DFT results

With DD-RSH-CAM, we obtain for O on Se's site in Ge4Se3S (P-1) (an ordered alloy, on the 2i site with 3 Ge neighbours at a mean 2.56 Å) a dNN(O–Ge) at q = 0 of 1.97 Å, an off-center displacement of O (charge state 0) of 0.62 Å, a dNN(O–Ge) at q = -2 of 1.87 Å and an off-center displacement of O (charge state -2) of 0.85 Å.